First-principles data

With DFT (r2SCAN), we obtain for ZrNbMo (space group P3m1) a computed band gap of 0.0 eV.
With hybrid DFT (HSE06), we obtain for rhombohedral ordered PbS0.25Se0.5Te0.25 (space group R3m, No. 160) a computed band gap of 0.9 eV.
With hybrid DFT (HSE06), we obtain for tetragonal Ta2Ag (space group I4/mmm, No. 139) a computed band gap of 0.0 eV.
With hybrid DFT (HSE06), we obtain for C54 titanium digermanide (space group Fddd, No. 70) (-1% biaxial strain parallel to (100)) a computed band gap of 0.0 eV. Measurements on unstrained TiGe2 (Fddd) find a band gap of 0 eV (metallic, no gap).
Calculations on orthorhombic Ga2Al2N3Sb (space group Amm2, No. 38) with optB88-vdW yield a computed band gap of 0.0 eV.
With M08-HX, we obtain for Sr3Sc2O5S (space group P4/mmm) (+1.5% biaxial strain in the (001) plane) a computed band gap of 6.8 eV.
With evGW0@PBEsol, we obtain for tetragonal MgZn2Se3 (space group P-4m2, No. 115) a computed band gap of 2.9 eV.
Calculations on rhombohedral CdPbO3 (space group R-3, No. 148) (fixed CdSnO3 cell) with hybrid DFT (HSE06) yield a computed band gap of 1.5 eV.
With r2SCAN+rVV10, we obtain for Ni7Ge (space group Fm-3m) (+3.6% biaxial strain in the (001) plane, other dimensions held) a computed band gap of 0.0 eV.
With HSE06+D3(BJ), we obtain for orthorhombic Ta2NbSnS8 (space group Pmm2, No. 25) (fixed Ta2NbVS8 cell) a computed band gap of 0.0 eV.
Calculations on monoclinic In5BiS2Se2Te5 (space group Cm, No. 8) with HISS yield a computed band gap of 1.0 eV.
Calculations on triclinic Te2O3F2 (space group P-1, No. 2) (+2% biaxial strain in (001), no Poisson relaxation) with vdW-DF-cx yield a computed band gap of 3.5 eV.
Calculations on TiNb2Mn (space group Immm) with TM yield a computed band gap of 0.0 eV.
Calculations on monoclinic BaSr2LaO4 (space group Cm, No. 8) with hybrid DFT (HSE06) yield a computed band gap of 0.0 eV.
Calculations on BaCaMo4O8 (space group Amm2) (+2.4% uniaxial strain along [001]) with DFT (LDA) yield a computed band gap of 0.0 eV.
Calculations on tetragonal KAuC2 (space group P42/mmc, No. 131) (+2.4% biaxial strain parallel to (001)) with HISS yield a computed band gap of 3.4 eV.
Calculations on tetragonal Ba2SrSnO (space group P4/mmm, No. 123) with HISS yield a computed band gap of 0.0 eV.
Calculations on orthorhombic Rb2TlI3 (space group Immm, No. 71) (-0.75% biaxial strain parallel to (001)) with hybrid DFT (HSE06) yield a computed band gap of 4.2 eV.
With hybrid DFT (HSE06), we obtain for monoclinic AuAg2 (space group C2/m, No. 12) (-2.25% biaxial strain in (001), no Poisson relaxation) a computed band gap of 0.0 eV.
With DD-RSH-CAM, we obtain for M-type lutetium tantalate a computed band gap of 7.1 eV.
Calculations on monoclinic CdHg2TeSSe (space group P21, No. 4) with HSE12 yield a computed band gap of 1.0 eV.
With DFT (LDA), we obtain for orthorhombic calcium selenate (CaSeO4) (space group Pmn21, No. 31) a computed band gap of 3.7 eV.
With HSE12s, we obtain for MoRuHg (space group I4mm) (on the lattice of MoRuAu) a computed band gap of 0.0 eV.
Calculations on monoclinic Co2Pt2Al (space group C2/m, No. 12) with LDA+SOC yield a computed band gap of 0.0 eV.
Calculations on orthorhombic Sr2AuZn (space group Amm2, No. 38) with hybrid DFT (HSE06) yield a computed band gap of 0.0 eV.
With MS0, we obtain for Ti6C (space group P-31m) (on the lattice of Ti6N) a computed band gap of 0.0 eV.
Calculations on trigonal ZrPtS3Te (space group P3m1, No. 156) (-1% biaxial strain parallel to (0001)) with LDA (VWN) (remark: doubtful: the gap is so narrow that the bands may be crossed or inverted) yield a computed band gap of 0.1 eV.
Calculations on rhombohedral NaAg2TlCl6 (space group R3, No. 146) with DFT-PBEsol yield a computed band gap of 0.5 eV.
With r2SCAN0, we obtain for Al3InSi2O10 (space group Pnn2) a computed band gap of 7.1 eV.
Calculations on hexagonal Ti2AlN (space group P63/mmc, No. 194) (+2% axial strain in the [1-100] direction) with DFT (r2SCAN) yield a computed band gap of 0.0 eV. Experimentally, unstrained Ti2AlN (MAX phase, P63/mmc) has a band gap of 0 eV (a metal, no gap).
Calculations on monoclinic HgSb2Se2Cl2 (space group C2/m, No. 12) (+2.4% biaxial strain in (001), no Poisson relaxation) with evGW@r2SCAN yield a computed band gap of 1.9 eV.
With HISS, we obtain for Ga6AlP3Sb4 (space group R3m) a computed band gap of 0.2 eV.